With transition-state theory on optB88-vdW//r²SCAN+rVV10, we obtain for the reaction [C3H4F3S]* + MoO2Cl2 → Cl* + [C3H4F3S]MoO2Cl at a full inhibitor layer of CF3C2H4SH (bound by CF3C2H4SH + NH2* → C3H4SF3* + NH3; 3.4 per nm²), less one molecule per cell, on amorphous Si3N4, surface groups: 4.3 NH2/nm² + 4.3 NH/nm² (1.16 nm² supercell, gas pressure 10 Pa) (remark: not checked against measurements; a higher saddle may lie on the way; a lower path may exist; an unconfirmed saddle; its edge-sharing tetrahedra may be unusually reactive; one patch of a glass that a learned potential made; the reference layer relaxed to a lower form; the slab has a lower form; with estimated vibrations) a log10 of the rate constant of the reaction from the adsorbed state in s⁻¹ (400 °C) of 0.6.
With scalar-relativistic LDA, we obtain for the Sr + Cd system (two neutral atoms in free space) (ΔE = E_pair − ΣE_atom, lowest electronic state identified) (remark: not checked against measurements) an interaction energy (1.3 Å apart) of 61.24 eV, an interaction energy (1.4 Å apart) of 42.07 eV, an interaction energy (1.5 Å apart) of 29.30 eV, an interaction energy (1.6 Å apart) of 20.72 eV, an interaction energy (1.8 Å apart) of 10.89 eV and an interaction energy (2 Å apart) of 5.944 eV.
Calculations on wurtzite ZnO with Mg on 25% of the cation sites, with the dopants confined to every second basal plane (stress-free, Zn36Mg12O48 cell) with r²SCAN+rVV10 yield a mean Bader charge of Zn of 1.28 e, a mean Bader charge of Mg of 1.74 e and a mean Bader charge of O of -1.39 e.
Calculations on a regular Si–Si linkage near the (001) Si/SiO2 interface (model #3) (1.6 Å into the Si from interface 1, at a site bonded to 1 O + 3 Si, Fermi level at the VBM of Si) with HSE06 (remark: one site in one model; not checked against measurements) yield a formation energy from the neutral site as built (charge +2) of 1.11 eV, a formation energy from the neutral site as built (charge +1) of 1.00 eV and a formation energy from the neutral site as built (charge 0) of 0.00 eV.
With LAK on r²SCAN geometries, we obtain for a Ga atom (bonded to 4 O; 3.13 Å from the defect) at an O vacancy holding one H (charge -1; as H on metal; the missing O was bonded to 1 In, 1 Ga and 2 Zn; nearest metals Zn at 1.6 Å, In at 1.6 Å, Zn at 2.1 Å, Zn at 2.4 Å and Ga at 2.9 Å) in amorphous InGaZnO_x (In/Ga/Zn molar ratio 1/1/4) (remark: such values missed their lab check; a learned potential made the glass; it may ionize in a larger cell; metals trap two of the electrons, and in HSE06 such forms are almost never as stable as charge +1) a quadrupole coupling C_Q of ⁷¹Ga of 7.8 MHz.
Calculations on one Sb atom filling a monovacancy 3.7 Å beneath the Cu(110) surface with rev-vdW-DF2 (remark: this method missed its lab check on pure metals) yield a substitution energy (Sb taken from gaseous SbH3 minus 3/2 H2, Cu returned to solid Cu) of -0.75 eV.
With harmonic transition-state theory on rev-vdW-DF2, we obtain for the reaction SiH2I2* → SiH2I* + I* on Ru/Si-terminated CsCl-type RuSi(110) (remark: this method missed its lab check on barriers; it probably has a faster way to split; only an estimate, as no saddle converged) a log10 of the forward rate constant in s⁻¹ (200 °C) of 11.3, a log10 of the forward rate constant in s⁻¹ (300 °C) of 11.6, a log10 of the forward rate constant in s⁻¹ (400 °C) of 11.8, a log10 of the backward rate constant in s⁻¹ (300 °C, per site at unit coverages) of 5.7 and a log10 of the reaction probability per collision from the gas (300 °C) of 0.0.
With LC-ωPBE-D3(BJ)/SMD//B3LYP-D4, we obtain for the reaction of H2O2 with SiH(SiH3)2(OSiH3) in water to give H2O and SiH(SiH3)(OSiH3)2 (non-ionized species at 1 mol·L⁻¹ in pure water, solvent not modeled explicitly) (remark: checked against only a few measurements) a Gibbs energy of reaction at 25 °C of -516.8 kJ/mol.
With LDA on r²SCAN+rVV10 geometries, we obtain for Hf replacing Al at the 180° (21-30) DW in wurtzite-phase AlN (IDB* with kinks 2.5 u.c. apart, migration step = shift of the existing kinks, q = +1, A_wall = 82 Å² per defect) (remark: not checked against measurements; uncorrected for its images' field, which can attract the wall) a barrier for the wall to step through the defect (easier direction) of 0.711 eV, a barrier for the wall to step through the defect (harder direction) of 0.720 eV, a highest overall climb for the wall to pass the defect (easier direction) of 1.044 eV and a highest overall climb for the wall to pass the defect (harder direction) of 1.059 eV.
Calculations on an O-O dimer formed by self-trapped holes (peroxide, defect charge +2) in a-Ga2O3 (within a few Å of an O site at the valence band maximum, originally coordinated to three Ga atoms at 1.81, 1.90 and 1.94 Å, Fermi level at the CBM, referenced to the defect-free film) with r2SCAN (remark: a learned potential made the glass; not checked against measurements, and a related check on crystals missed; one site in one model; includes a lasting rearrangement of the glass) yield a formation energy (charge +2) of 4.85 eV.
With B2GP-PLYP-D3(BJ)//ωB97X-D3(BJ), we obtain for dissociative electron attachment to gas-phase SiH2=NH giving H⁻ + SiHNH (parent molecule: silanimine) (remark: not checked against measurements) a thermochemical threshold energy at 0 K of 2.85 eV.
Calculations on homolytic Fe–allyl bond cleavage in gas-phase Fe(allyl) with PBE0-D3(BJ)//ωB97X-D3(BJ) (remark: not checked against measurements; a ground state's spin is unsure) yield a bond dissociation energy at 0 K of 1.44 eV.
Calculations on the gas-phase dissociative electron attachment e⁻ + ScCl3(PH3) → ScCl3⁻ + PH3 with B2GP-PLYP-D3(BJ)//ωB97X-D3(BJ) (remark: not checked against measurements) yield a thermochemical threshold energy at 0 K of -0.75 eV.
Calculations on the reaction [C4H9O3P]H* + MoO2Cl2 → [C4H9O3P]MoO2Cl* + HCl at a full inhibitor layer of butylphosphonic acid (bound by BuPO3H2 + OH* → PC4H10O3* + H2O; 3.4 per nm²), less one molecule per cell, on amorphous MoO3 with 4.1 × 10¹⁴ OH/cm² (model of Mo native oxide) (simulation cell cross-section 1.46 nm²) with ωB97M-V//r²SCAN+rVV10 (remark: not checked against measurements; a structure isn't fully relaxed; from a constrained structure, not a true saddle; one patch of a glass that a learned potential made; the reference layer relaxed to a lower form) yield a transition-state energy (relative to the separated reactants) of -0.09 eV and an activation barrier (from the adsorbed state) of 0.67 eV.
With HSE06 + transition-state theory with a kT/h prefactor, we obtain for a regular Ge-O bond near the interface of GeO2 on Ge(001) (1.4 Å into the amorphous GeO2 from interface 1, total charge 0, reaction: Ge-O + HF → Ge-F + H-O) (remark: one path at one site in one model; may include a change elsewhere in the stack; not checked against measurements) a log10 of the zero-point-corrected reverse rate per second (at 125 °C) of 5.2 and a log10 of the zero-point-corrected reverse rate per second (at 400 °C) of 8.6.
With optB88-vdW//rev-vdW-DF2, we obtain for the reaction Al(EtCp)Cl2* → AlCl2* + (EtCp)* on Al/Co-terminated CoAl(110) (remark: the same calculation in rev-vdW-DF2 missed its lab check; the program warned about an electronic state) an activation barrier from the adsorbed reactant of 0.55 eV and an energy of the transition state relative to the gas-phase reactant of -2.51 eV.